Simulation summary

formula, system, method, remark, quadrupole coupling constant C_Q of ¹¹⁵In [MHz]
melt-quenched amorphous InGaZnO4 (quench rate 270 K/ps), "In atom (bonded to 6 O; 3.06 Å from the defect) at interstitial H (charge -1; as H on metal; nearest metals Zn at 1.6 Å, In at 1.9 Å, Zn at 2.9 Å, In at 3.1 Å and Ga at 3.2 Å)", HSE06 on r2SCAN geometries, "such values missed their lab check, which had only other elements; a learned potential made the glass; usually not the lowest form at this charge", -146